Simulation summary

Compound  Space group  Case  Functional  Remark  Result
hydroxylated wurtzite ZnO(0001), with 5.6 bridging OH per nm²  -  surface Zn atom (bonded to 3 O, and to O of the adsorbate; 1.4 Å below the adsorbate-free surface's top heavy atom; one of 2 alike) beside reacted acetylacetone (enol) (split into C5H7O2 (on Zn) and H (on O)), coverage 0.92 per nm²  r2SCAN ΔSCF on r2SCAN+rVV10 geometries  the slab has an unscreened polarization field; other products may be lower  core-hole screening contribution to the Zn 2p3/2 BE shift relative to the substrate signal 0.09 eV
In-Ga-Zn oxide (amorphous, 1:3:6 metal atomic ratio)  -  O atom (bonded to 1 Ga and 2 Zn; 3.90 Å from the defect) at an O vacancy holding one H (charge +1; as H on metal; the missing O was bonded to 2 Ga and 1 Zn; nearest metals Ga at 1.8 Å, Zn at 2.3 Å, Ga at 2.3 Å, Zn at 3.1 Å and Ga at 3.1 Å)  r2SCAN  not checked against measurements; a learned potential made the glass; without the cell's charged background, about 0.2 eV higher per unit of positive charge; with the core hole its sign may differ  initial-state contribution to the O 1s binding energy shift from the average over O atoms in the defect-free film -0.26 eV; defect-induced initial-state shift in the O 1s binding energy of the same atom 0.00 eV
non-crystalline InGaZnO4  -  O atom (bonded to 1 Ga and 2 Zn; 3.30 Å from the defect) at an O vacancy (charge +2; the missing O was bonded to 1 In and 2 Ga; nearest metals In at 2.1 Å, Ga at 2.6 Å, Ga at 2.7 Å, Ga at 2.8 Å and Zn at 3.0 Å)  r2SCAN  not checked against measurements; a learned potential made the glass; includes a lasting rearrangement of the glass; without the cell's charged background, about 0.2 eV higher per unit of positive charge; with the core hole its sign may differ  initial-state contribution to the O 1s binding energy shift from the average over O atoms in the defect-free film -0.02 eV; defect-induced initial-state shift in the O 1s binding energy of the same atom -0.26 eV
amorphous In-Zn oxide (In:Zn = 1:1)  -  O atom (bonded to 3 In and 1 Zn at 1.95 to 2.31 Å), defect-free, quenched sample 3  r2SCAN with semicore states  such values missed their lab check; a learned potential made the glass  ¹⁷O C_Q 1.93 MHz
O-covered diamond(100) at 1.0 O atoms/nm², starting from the clean (2×1) symmetric-dimer surface  -  reaction H2O(g) → O(surface) + H2(g), 1.01 nm² cell  HSE06//r2SCAN+rVV10  r2SCAN+rVV10 missed its lab check on metals; r2SCAN+rVV10's magnetism here may be an artefact  mean energy of reaction for building up this coverage from zero 0.33 eV
atomic S adsorbed on bare Mo(110)  -  coverage 0.89 per nm²  rev-vdW-DF2  the same calculation in r2SCAN+rVV10 missed its lab check  energy of adsorption, negative when adsorption is favorable -6.30 eV
gas-phase reaction Ti(OtBu)4 + NH3 → Ti(NH2)(OtBu)3 + tBuOH  -  -  ωB97M-V//PBE0-D3(BJ)  not checked against measurements; the saddle lies below the separated products; the barrier from the reactants' complex may be much higher  ΔH^‡ at 298 K for one step, referenced to isolated reactants 64.3 kJ mol⁻¹; Gibbs free energy of activation at 298 K and 1 bar (one step, relative to separated reactants) 117 kJ mol⁻¹; Gibbs free energy of activation at 500 K and 1 bar (one step, relative to separated reactants) 152 kJ mol⁻¹; Gibbs free energy of activation at 700 K and 1 bar (one step, relative to separated reactants) 186 kJ mol⁻¹
gas-phase reaction SiMe2(OMe)2 + H2O → SiMe2(OH)(OMe) + MeOH  -  -  transition-state theory on ωB97M(2)//PBE0-D3(BJ)  not checked against measurements; the barrier from the reactants' complex may be much higher  log10 of the pseudo-first-order rate coefficient (s⁻¹) at 200 °C under 100 Pa of the co-reactant -10.5; log10 of the pseudo-first-order rate coefficient (s⁻¹) at 300 °C under 100 Pa of the co-reactant -8.3; log10 of the pseudo-first-order rate coefficient (s⁻¹) at 400 °C under 100 Pa of the co-reactant -6.8
the gas-phase dissociative electron attachment e⁻ + LaO → La⁻ + O  -  -  B2GP-PLYP-D3(BJ)//ωB97X-D3(BJ)  not checked against measurements; an atom's spin-orbit lowering may be too small  0 K thermochemical threshold energy 7.56 eV
amorphous In-Ga-Zn oxide (In:Ga:Zn = 5:1:3)  -  Zn atom (neighbours O at 1.90, 1.93, 1.94 and 2.03 Å; nearest metal Zn at 2.90 Å; 2.32 Å from the defect) at interstitial H (charge +1; as a hydroxyl; nearest metals Zn at 2.3 Å, Zn at 2.6 Å, In at 2.6 Å, In at 2.6 Å and Ga at 2.8 Å)  r2SCAN ΔSCF  not checked against measurements; a learned potential made the glass; without the cell's charged background, about 0.2 eV higher per unit of positive charge  ΔBE(Zn 2p) relative to the Zn mean in the defect-free film -0.19 eV
CH2F2 on Si(111) whose top Si atoms each carry one H  -  coverage 0.87 per nm², intact  r2SCAN+rVV10  -  surface deformation energy 0.00 eV; adsorbate deformation energy 0.00 eV; interaction term of the adsorption energy, with adsorbate and surface in their deformed geometries -0.14 eV; nonlocal dispersion contribution to the adsorption energy -0.10 eV; ΔE_ZPE on adsorption 0.01 eV; highest-frequency harmonic mode of the adsorbate 3100 cm^-1
methyl-terminated amorphous SiO2 with residual OH (2.8 Si-CH3 and 1.4 OH per nm²), a model of SiOCH  -  reaction OH* + Hhfac → hfac* + H2O (Hhfac = hexafluoroacetylacetone (enol)), 1.45 nm² cell  r2SCAN+rVV10  one patch of a glass that a learned potential made; the slab may have a lower form  H–O separation at the saddle point for the bond that forms 0.96 Å; Si–O separation at the saddle point for the bond that forms 1.69 Å; O–H separation at the saddle point for the bond that breaks 3.23 Å; Si–O separation at the saddle point for the bond that breaks 2.75 Å; lower bound on the imaginary frequency along the reaction coordinate at the transition state 36 cm^-1; ZPE(TS) − ZPE(separated reactants) 0.03 eV
amorphous Ga-Zn oxide (Ga:Zn = 5:1)  -  Ga atom (bonded to 5 O; 3.60 Å from the defect) at interstitial H (charge -1; as H on metal; nearest metals Ga at 1.6 Å, Ga at 2.4 Å, Ga at 2.9 Å, Ga at 3.0 Å and Zn at 3.1 Å)  HSE06 on r2SCAN geometries  such values missed their lab check; a learned potential made the glass; usually not the lowest form at this charge  ⁷¹Ga NMR quadrupolar coupling parameter C_Q 13.8 MHz
hydroxylated (-111) surface of monoclinic ZrO2, with 4.5 bridging OH groups per nm²  -  reaction BuPO3H2* → BuPO3H2 at a full inhibitor layer of butylphosphonic acid (bound by BuPO3H2 + OH* → PC4H10O3* + H2O; 4.5 per nm²), 1.33 nm² cell  optB88-vdW//r2SCAN+rVV10  r2SCAN+rVV10 missed its lab check on layers' densities and losses  energy of reaction to the separated products 2.29 eV
2H-MoS2  P63/mmc  Au on Mo's site  HSE06  -  ZPL energy for electron capture by the 0 charge state 0.74 eV; lattice relaxation energy for electron capture by the 0 charge state 0.08 eV; mean phonon energy ħω for electron capture at q = 0 29 meV; lower-bound Huang-Rhys factor for capture of an electron by the defect with charge 0 2.9; classical barrier height Eb for radiationless electron capture at defect charge 0 1.27 eV; emission peak energy for radiative electron capture in charge state 0 0.65 eV
transition state of the gas-phase oxidative addition Pt(CH3)2(cod) + H2 → PtH2(CH3)2(cod)  -  singlet path; cod: 1,5-cyclooctadiene  ωB97X-D3(BJ)  -  magnitude of the imaginary vibrational frequency 711 cm^-1; overall charge on the first reactant's atoms by Hirshfeld (stockholder) partitioning 0.02 e
initially bare Ni(100), after adsorbing 8.3 H per nm²  -  0.96 nm² cell  RPBE//r2SCAN+rVV10  its electronic state is in doubt; r2SCAN+rVV10 missed its lab check on level shifts  work function Φ 4.86 eV; ΔWF vs. unmodified surface 0.08 eV
gas-phase reaction HfCpCl3 + Si(NH2)(OSiH3)3 → Hf(NHSi(OSiH3)3)Cl3 + CpH  -  second reactant: a molecular model of an amino group on oxide; surface modeled: silicon oxynitride  ωB97X-D3(BJ)  -  interatomic distance R(H-C) of the newly created bond in the second product 1.11 Å; Mayer bond index for the H-C bond formed in the second product 0.92
zincblende aluminum arsenide  F-43m  Ni_i defect, neutral, 1e20 defects/cm³  PBEsol (partly with r2SCAN force constants) + T-matrix and Boltzmann transport  the same calculation in r2SCAN missed its lab check; rough, as an atom is too loosely held to be harmonic  phonon thermal conductivity kph at 300 K for a Casimir length of 20 nm 5.95 W/m·K; phonon thermal conductivity kph at 300 K for a Casimir length of 100 nm 11.4 W/m·K; phonon thermal conductivity kph at 300 K for a Casimir length of 1000 nm 19.1 W/m·K
H transfer from adsorbed cyclo[CH(SiH)CHCHCHCH] to the Si-terminated tetragonal MoSi2(112) surface to form adsorbed cyclo[CH(Si)CHCHCHCH]  -  -  harmonic transition-state theory on RPBE//rev-vdW-DF2  the surface itself rearranges; the barrier may be too low, as DFT didn't follow the whole path  lg(k_fwd/s⁻¹) at 200 °C 7.0; lg(k_fwd/s⁻¹) at 300 °C 8.2; lg(k_fwd/s⁻¹) at 400 °C 9.1; log10 of the reverse rate constant in s⁻¹ at 300 °C, per site at unit coverages 4.0
interstitial Mo atom in organosilicate glass (SiCOH) with one methyl per three Si atoms  -  mean over cells' lowest sites  r2SCAN  not checked against measurements; the glass is a bond-switching model  trap level Et − Ev (2+/+) 1.98 eV; trap level Et − Ev (+/0) 3.54 eV
interstitial H near the interface of HfO2/SiO2 on Si(110)  -  2.7 Å into the amorphous SiO2 from interface 3, the second interface of SiO2 with HfO2, bonded to 1 O at charge +1, bonded to 2 Hf at charge -1  HSE06  one site in one model; this method missed its lab check  isotropic H-1 hyperfine coupling constant of the atom with the largest spin density, charge state 0 1450.0 MHz
the gas-phase reaction SiH3N(C(CH3)(NCH(CH3)2))(CH(CH3)2) → SiH3N(C(CH3)(NCH(CH3)2))(CHCH3) + CH3  -  -  rev-vdW-DF2//PBE0-D3(BJ)  not checked against measurements  enthalpy change for the reaction at 298 K 295.3 kJ mol⁻¹
reaction Al(acac)(CH3)* → Al(acac)* + CH3* on Cu(111)  -  acac: acetylacetonate  harmonic transition-state theory on r2SCAN+rVV10//rev-vdW-DF2  the same calculation in rev-vdW-DF2 missed its lab check on barriers  lg(k_fwd/s⁻¹) at 200 °C 0.5; lg(k_fwd/s⁻¹) at 300 °C 2.5; lg(k_fwd/s⁻¹) at 400 °C 3.9; log10 of the reverse rate constant in s⁻¹ at 300 °C, per site at unit coverages 8.9
a-HfO2 slab with 6.7 surface OH per nm²  -  methanethiol adsorbed, 1.19 nm² cell, gas at 10 Pa  transition-state theory on optB88-vdW//r2SCAN+rVV10  not checked against measurements; one patch of a glass that a learned potential made  common logarithm of the fraction of sites occupied by the intact molecule at equilibrium at 250 °C, disregarding reactions -4.5
pair of neutral Si and Kr atoms in vacuum  -  lowest electronic state found  scalar-relativistic r2SCAN  -  HOMO eigenvalue at an interatomic distance of 1.8 Å -3.87 eV; HOMO eigenvalue at an interatomic distance of 2 Å -4.05 eV; HOMO eigenvalue at an interatomic distance of 2.2 Å -4.19 eV; HOMO eigenvalue at an interatomic distance of 2.4 Å -4.33 eV; HOMO eigenvalue at an interatomic distance of 2.6 Å -4.45 eV; HOMO eigenvalue at an interatomic distance of 2.8 Å -4.56 eV
aqueous Si-O scission with HF as the etching species (Si(OSiH3)F2-OSiH3 cluster for SiO2)  -  4 further explicit waters, etchant at 1 mol/L, associative path  B3LYP-D4/C-PCM  this method missed its lab check  ΔG(lower → upper point) at T = 25 °C using the barrier-determining pair from ωB97M-V 57.2 kJ mol⁻¹
aluminum vacancy at the aluminum-terminated (101) face of Al3Ti in the D022 structure  -  ideal cut, lowest-energy termination  RPBE  the same calculation in r2SCAN missed its lab check on pure metals' adatoms; uses lower magnetic states in which it wasn't relaxed  migration energy along [010] 0.63 eV; diffusion activation energy parallel to [010], including the defect formation energy, for the stoichiometric crystal at 300 °C 0.90 eV; Em (⊥ [010]) 0.69 eV; ΔEf + ΔEm for diffusive transport perpendicular to [010], stoichiometric crystal at 300 °C 0.96 eV
aqueous [SnCl2(OH)2]²⁻ ion  -  seesaw, singlet  ωB97M-V/SMD//B3LYP-D4 with no outer waters  -  HOMO eigenvalue -7.830 eV; LUMO energy level (E_LUMO, potentially a diffuse state) 0.908 eV; solvation energy ΔE_solv in implicit solvent -769.3 kJ mol⁻¹; electric dipole moment with respect to the center of mass 5.62 D
perovskite polymorph of BaTiO3  -  (001) film at -2% biaxial strain, space group P4mm, pseudocubic axes a ≤ b  LDA  the same calculation in r2SCAN+rVV10 missed its lab check; the cell is polar, so this may be a frozen ferroelectric's response; r2SCAN+rVV10 missed a lab check of how strain shifts anatase's soft mode  a-axis soft-mode frequency 150 cm^-1; ω_soft (E ∥ b) 150 cm^-1; soft-mode frequency along the c axis 177 cm^-1; soft-mode share of the a-axis lattice permittivity 0.97; soft-mode fraction of the ionic dielectric constant along b 0.97; relative contribution of the soft mode to the lattice dielectric constant along c 0.35
Si-O bond breaking by OH⁻(aq) in SiO2 modeled as a Si(OH)2F-OSi(OH)3 cluster  -  2 further explicit waters, etchant at 1 mol/L, associative path  ωB97M-V/SMD//B3LYP-D4  this method missed its lab check  maximum Gibbs energy rise from the reactants or any minimum to a later transition state at 25 °C 42.1 kJ mol⁻¹; base-10 logarithm of the per-bond Eyring rate in s⁻¹ at 25 °C and an etchant concentration of 1 mol L⁻¹ 5.4
gas-phase reaction SiMe3(NEt2) + H2O → SiMe2(NEt2)(OH) + CH4  -  -  CCSD(T)//PBE0-D3(BJ)  not checked against measurements; the barrier from the reactants' complex may be much higher  ΔH^‡ at 298 K for one step, referenced to isolated reactants 189.6 kJ mol⁻¹